- Mo2B(211)/LaBr3(10-11): r²SCAN+rVV10 (remark: this method failed a lab check: work of separation) work of separation W_sep 1.04 J/m^2